Formula, Case, Functional, Remark, Bond angle Ge-H-Ge [degrees]
Ge, "Hᵢ–Fᵢ complex, at the measured lattice, charge 0, C3v symmetry, atom: the defect's H, with 2 Ge as neighbours", r²SCAN, the structure may be metastable in r2SCAN, 180